Q: What does TASK on r²SCAN geometries give for GaAs (F-43m) with Zr on 6.25% of the Ga sites (1.4×10²¹ cm⁻³) (periodic array of neutral dopants, at the undoped r2SCAN lattice, no spin-orbit coupling) (remark: not checked against measurements)?
A: The fraction of the conduction band edge state on zirconium is 0.2 % and the conduction band edge spin splitting (minority minus majority) is 0.026 eV.